InGaP2 in P3m1, (11-20) surface, 8.1 Å film by AM05 (remark: doubtful: it includes the strain energy of another functional's geometry) => surface energy 0.6 J/m2
Co₂Ni₃Si₁₀ in C2/m, No. 12, neutral native silicon interstitial, pure-element reservoirs, 45-atom supercell by PET-OMat-S (machine-learned potential) => E_form 3.3 eV
CuSnO₂ in P4mm, No. 99 by DFT-PBE (remark: doubtful: it includes the strain energy of another functional's geometry) => enthalpy of formation -0.8 eV/atom
Sn₄Se₇S in P3m1, No. 156, antimony replacing selenium (site 3 of 3), 1 in every 21 substituted by HSE06+D3(BJ)-ATM => calculated HOMO-LUMO gap 0.482 eV, total spin moment per cell 1 Bohr magnetons, maximum site-projected spin moment 0.144 Bohr magnetons
HfTiN₂ in P2/m, No. 10, lead replacing titanium (site 2 of 2), 1 in every 6 substituted by WC => density of electronic states g(E) within roughly 0.4 eV on either side of the Fermi level 0.375 states/eV per atom
(010) ThWB₄ surface in Cmmm, No. 65, d_slab = 9.6 Å by DFT-PBEsol => surface energy 2.6 J/m2
(010) In₄AlAs₅ surface in Cm, No. 8, d_slab = 4.3 Å by DFT-HSE06 => calculated band-gap energy 2.3 eV
In₂AlP₂Sb in P3̄m1, No. 164, neutral missing indium atom, supercell of 24 atoms by DFT-r2SCAN => mean outward NN displacement Δr around the defect 0.135 Å, displacement d_max of the most displaced host atom 0.434 Å
(112̄0) WMoN₂ surface in P3m1, No. 156, d_slab = 5.9 Å by DFT-PBE => valence band maximum below the vacuum level 4.1 eV
In₂Ga₆Se₅S₃ in P3m1, No. 156, neutral missing selenium atom (site 5 of 5), supercell of 48 atoms by HSE06@PBE => calculated maximum bandgap in the neighbourhood of the Fermi energy 1.002 eV, calculated HOMO-LUMO gap 1.002 eV
(110) C11b WSi₂ surface, d_slab = 13.6 Å by DFT-PBEsol => average nearest-neighbor distance ⟨d_NN⟩ 2.544 Å, slab thickness between the outermost nuclei 11.42 Å, minimum interatomic distance 2.493 Å
(112̄0) AuInSn surface in P3m1, No. 156, d_slab = 3.7 Å by DFT-PBE => E_vac − E_F 4.2 eV
LiTaO3 in Cmcm, (010) surface, 11.3 Å film by DFT-PBEsol => surface energy 3.1 J/m2
SnBiSbTe4, neutral Te vacancy (next to 3 Sb and 3 Sn) in a sheet, 28-atom cell by LAK => valence band maximum below the vacuum level 4.2 eV
Ba4Mg2In2Si3Ge in Fmm2, neutral Mg interstitial, 24-atom cell, from the pure elements by MACE-MPA-0 (machine-learned potential) => E_form 0.7 eV
(010) YSc₂AlN₄ surface in C2/m, No. 12, d_slab = 8.0 Å by DFT-PBE => valence band maximum below the vacuum level 3.4 eV